{"compound": "O interstitial in an o-phase Hf0.5Zr0.5O2 MIM capacitor (W(001) electrodes)", "system": "at a depth of 2.9 Å into the electrode from interface 1, 7.5×10¹³ cm⁻²", "method": "HSE06", "remark": "one site in one model", "net Bader charge of the O atom [e]": -1.36}
{"compound": "interstitial O in a stack of monoclinic HfO2(010) between TiN(001) electrodes with 3.7 more O per nm²", "system": "2.3 Å inside the electrode from interface 1, 9.4×10¹³ per cm²", "method": "HSE06", "remark": "one site in one model; the defect moves or rebonds away from this site", "net Bader charge of the O atom [e]": -1.42}
{"compound": "O on N's site in a stack of amorphous HfO2 between TaN(001) electrodes", "system": "4.5 Å inside the electrode from interface 1, at a site bonded to 6 Ta, 8.0×10¹³ per cm²", "method": "PBEsol", "remark": "one site in one model", "net Bader charge of the O atom [e]": -1.39}
{"compound": "unpassivated clean GaN(11-20) surface", "system": "neutral O atom on N's site, 1.14 nm² surface cell", "method": "r2SCAN+rVV10", "Bader charge of the O atom (in the top atomic layer) [e]": -1.32, "Bader charge of the O atom (in the third atomic layer) [e]": -1.35, "Bader charge of the O atom (in the fourth atomic layer) [e]": -1.35, "Bader charge of the O atom (in the fifth atomic layer) [e]": -1.35}
{"compound": "interstitial oxygen in an m-HfO2(010) stack contacted on both sides by Pt(111) electrodes", "system": "at a depth of 2.9 Å into the electrode from interface 1, 9.4×10¹³ cm⁻²", "method": "LAK", "remark": "one site in one model; run without spin", "net Bader charge of the O atom [e]": -0.89}
{"compound": "O_N in the TiN(001)–m-ZrO2(010)–TiN(001) capacitor stack", "system": "in the interfacial atomic layer of the electrode at interface 1, 5 Ti nearest neighbours, areal density 9.2×10¹³ cm⁻²", "method": "LAK", "remark": "one site in one model", "net Bader charge of the O atom [e]": -1.43}